DFT results

When Zr2VPd4As4 [Pm] is calculated with DFT-r2SCAN, the elastic constant (C44) is 57.0 GPa, the elastic constant (C55) is 49.8 GPa, the elastic constant (C66) is 61.9 GPa, the elastic constant (C15) is 8.0 GPa, the elastic constant (C25) is -4.8 GPa and the elastic constant (C35) is 6.9 GPa.
We ran DFT-r2SCAN on Ca2Mg3Al [R-3m] and found that its field gradient Vzz (Ca) is -0.81 ×10²¹ V/m², its field gradient's asymmetry (Ca) is 0.00, its quadrupole coupling size (Ca) is 0.803 MHz, its highest NQR line (Ca) is 0.172 MHz, its field gradient Vzz (Mg) is -0.24 ×10²¹ V/m² and its field gradient's asymmetry (Mg) is 0.71.